First-principles data

Sc17B36Te (R-3m)
functional: r2SCAN
G: 191 GPa
Young's modulus of elasticity: 429 GPa

SnHf₄Ca₂₃O₃₂ (Amm2, No. 38)
functional: r²SCAN0
ρ_calc: 4.34 g/cm³
decomposition energy (negative if stable): 49 meV atom⁻¹

Sc₆SbSe₅ (C2/m, No. 12)
functional: r2SCAN
magnetic moment per atom: 0.00 μB per atom

Zn2SiSe4 (I-42m), (101) surface
functional: r²SCAN+rVV10
E_vac − E_VBM: 6.03 eV